Simulation summary

[a collision-limit estimate on ωB97M(2)//PBE0-D3(BJ)] gas-phase reaction SnCp2 → SnCp + Cp (remark: not checked against measurements): upper limit of log10 k∞ (k∞ in s⁻¹) at 200 °C = -11.8, upper limit of log10 k∞ (k∞ in s⁻¹) at 300 °C = -6.3, upper limit of log10 k∞ (k∞ in s⁻¹) at 400 °C = -2.5
[a collision-limit estimate on PBE0-D3(BJ)] gas-phase reaction Li(C5Me5) → Li + C5Me5 (remark: not checked against measurements): upper limit of log10 k∞ (k∞ in s⁻¹) at 200 °C = -15.0, upper limit of log10 k∞ (k∞ in s⁻¹) at 300 °C = -9.4, upper limit of log10 k∞ (k∞ in s⁻¹) at 400 °C = -5.5
[a collision-limit estimate on ωB97M(2)//PBE0-D3(BJ)] gas-phase reaction Al(SiH3)Cl2 → Al(SiH3)Cl + Cl (remark: not checked against measurements): upper limit of log10 k∞ (k∞ in s⁻¹) at 200 °C = -36.6, upper limit of log10 k∞ (k∞ in s⁻¹) at 300 °C = -27.2, upper limit of log10 k∞ (k∞ in s⁻¹) at 400 °C = -20.6
[a collision-limit estimate on r2SCAN-D4//PBE0-D3(BJ)] gas-phase reaction Ag(hfac)(CNMe) → Ag(hfac) + CNMe, CNMe: methyl isocyanide, hfac: hexafluoroacetylacetonato (remark: not checked against measurements): upper limit of log10 k∞ (k∞ in s⁻¹) at 200 °C = -1.4, upper limit of log10 k∞ (k∞ in s⁻¹) at 300 °C = 1.9
[a collision-limit estimate on PBE0-D3(BJ)] the gas-phase reaction Co(triaz)2 → Co(triaz) + triaz, triaz: 1,3-diisopropyltriazenido (remark: not checked against measurements; a ground state's spin is unsure): upper limit of log10 k∞ (k∞ in s⁻¹) at 200 °C = -20.3, upper limit of log10 k∞ (k∞ in s⁻¹) at 300 °C = -13.2, upper limit of log10 k∞ (k∞ in s⁻¹) at 400 °C = -8.1
[a collision-limit estimate on r2SCAN-D4//PBE0-D3(BJ)] gas-phase reaction In(NMe2)3 → In(NMe2)2 + NMe2 (remark: not checked against measurements): upper limit of log10 k∞ (k∞ in s⁻¹) at 200 °C = 0.4
[a collision-limit estimate on CCSD(T)//PBE0-D3(BJ)] gas-phase reaction GeMe3(Me-amd) → GeMe3 + Me-amd, Me-amd: N,N'-dimethylacetamidinato (remark: not checked against measurements; the program warned about an electronic state): upper limit of log10 k∞ (k∞ in s⁻¹) at 200 °C = -17.1, upper limit of log10 k∞ (k∞ in s⁻¹) at 300 °C = -10.6, upper limit of log10 k∞ (k∞ in s⁻¹) at 400 °C = -6.0
[a collision-limit estimate on ωB97M(2)//PBE0-D3(BJ)] gas-phase reaction In(C5Me5) → In + C5Me5 (remark: not checked against measurements; spin-orbit coupling is treated only roughly): upper limit of log10 k∞ (k∞ in s⁻¹) at 200 °C = -15.0, upper limit of log10 k∞ (k∞ in s⁻¹) at 300 °C = -9.5, upper limit of log10 k∞ (k∞ in s⁻¹) at 400 °C = -5.6
[a collision-limit estimate on PBE0-D3(BJ)] gas-phase reaction Ca(OMe)2 → Ca(OMe) + OMe (remark: not checked against measurements): upper limit of log10 k∞ (k∞ in s⁻¹) at 200 °C = -24.1, upper limit of log10 k∞ (k∞ in s⁻¹) at 300 °C = -16.9, upper limit of log10 k∞ (k∞ in s⁻¹) at 400 °C = -11.8
[a collision-limit estimate on CCSD(T)//PBE0-D3(BJ)] gas-phase reaction PtCl → Pt + Cl (remark: not checked against measurements; spin-orbit coupling is treated only roughly; a ground state's spin is unsure; the program warned about an electronic state): upper limit of log10 k∞ (k∞ in s⁻¹) at 200 °C = -16.9, upper limit of log10 k∞ (k∞ in s⁻¹) at 300 °C = -11.3, upper limit of log10 k∞ (k∞ in s⁻¹) at 400 °C = -7.4
[a collision-limit estimate on ωB97M-V//PBE0-D3(BJ)] gas-phase reaction InMe2(CF3) → InMe2 + CF3 (remark: not checked against measurements): upper limit of log10 k∞ (k∞ in s⁻¹) at 200 °C = -12.5, upper limit of log10 k∞ (k∞ in s⁻¹) at 300 °C = -7.1, upper limit of log10 k∞ (k∞ in s⁻¹) at 400 °C = -3.3
[a collision-limit estimate on ωB97M(2)//PBE0-D3(BJ)] gas-phase reaction BMe2(SiCl3) → BMe2 + SiCl3 (remark: not checked against measurements): upper limit of log10 k∞ (k∞ in s⁻¹) at 200 °C = -22.2, upper limit of log10 k∞ (k∞ in s⁻¹) at 300 °C = -14.9, upper limit of log10 k∞ (k∞ in s⁻¹) at 400 °C = -9.8
[a collision-limit estimate on CCSD(T)//PBE0-D3(BJ)] gas-phase reaction Cu(iPr-fmd) → Cu + iPr-fmd, iPr-fmd: N,N'-diisopropylformamidinato (remark: not checked against measurements; the program warned about an electronic state): upper limit of log10 k∞ (k∞ in s⁻¹) at 200 °C = -14.9, upper limit of log10 k∞ (k∞ in s⁻¹) at 300 °C = -9.2, upper limit of log10 k∞ (k∞ in s⁻¹) at 400 °C = -5.3
[a collision-limit estimate on ωB97M(2)//PBE0-D3(BJ)] gas-phase reaction HfPhCl3 → HfCl3 + Ph (remark: not checked against measurements): upper limit of log10 k∞ (k∞ in s⁻¹) at 200 °C = -22.1
[a collision-limit estimate on r2SCAN-D4//PBE0-D3(BJ)] gas-phase reaction AlMe2(GeH3) → AlMe2 + GeH3 (remark: not checked against measurements): upper limit of log10 k∞ (k∞ in s⁻¹) at 200 °C = -12.9, upper limit of log10 k∞ (k∞ in s⁻¹) at 300 °C = -7.6, upper limit of log10 k∞ (k∞ in s⁻¹) at 400 °C = -3.9
[a collision-limit estimate on r2SCAN-D4//PBE0-D3(BJ)] the gas-phase reaction NbCl5(NMe3) → NbCl5 + NMe3 (remark: not checked against measurements): upper limit of log10 k∞ (k∞ in s⁻¹) at 200 °C = 8.8, upper limit of log10 k∞ (k∞ in s⁻¹) at 300 °C = 10.4, upper limit of log10 k∞ (k∞ in s⁻¹) at 400 °C = 11.5
[a collision-limit estimate on PBE0-D3(BJ)] gas-phase reaction ZrCl3(NH2) → ZrCl2(NH2) + Cl (remark: not checked against measurements): upper limit of log10 k∞ (k∞ in s⁻¹) at 400 °C = -20.6
[a collision-limit estimate on ωB97M-V//PBE0-D3(BJ)] gas-phase reaction TiCl(OMe)3 → Ti(OMe)3 + Cl (remark: not checked against measurements): upper limit of log10 k∞ (k∞ in s⁻¹) at 200 °C = -27.0, upper limit of log10 k∞ (k∞ in s⁻¹) at 300 °C = -19.2, upper limit of log10 k∞ (k∞ in s⁻¹) at 400 °C = -13.7
[a collision-limit estimate on CCSD(T)//PBE0-D3(BJ)] the gas-phase reaction Bi(SiH3)3 → Bi(SiH3)2 + SiH3 (remark: not checked against measurements): upper limit of log10 k∞ (k∞ in s⁻¹) at 300 °C = -1.6, upper limit of log10 k∞ (k∞ in s⁻¹) at 400 °C = 1.4
[a collision-limit estimate on ωB97M(2)//PBE0-D3(BJ)] gas-phase reaction Ga(CF3)Cl2 → Ga(CF3)Cl + Cl (remark: not checked against measurements): upper limit of log10 k∞ (k∞ in s⁻¹) at 200 °C = -28.3, upper limit of log10 k∞ (k∞ in s⁻¹) at 300 °C = -20.3, upper limit of log10 k∞ (k∞ in s⁻¹) at 400 °C = -14.8
[a collision-limit estimate on ωB97M-V//PBE0-D3(BJ)] gas-phase reaction W(CO)5(NCMe) → W(CO)5 + MeCN, NCMe: acetonitrile (remark: not checked against measurements): upper limit of log10 k∞ (k∞ in s⁻¹) at 200 °C = 2.3, upper limit of log10 k∞ (k∞ in s⁻¹) at 300 °C = 5.0, upper limit of log10 k∞ (k∞ in s⁻¹) at 400 °C = 6.9
[a collision-limit estimate on ωB97M(2)//PBE0-D3(BJ)] the gas-phase reaction Ga(C5Me5) → Ga + C5Me5 (remark: not checked against measurements): upper limit of log10 k∞ (k∞ in s⁻¹) at 200 °C = -20.4, upper limit of log10 k∞ (k∞ in s⁻¹) at 300 °C = -13.9, upper limit of log10 k∞ (k∞ in s⁻¹) at 400 °C = -9.3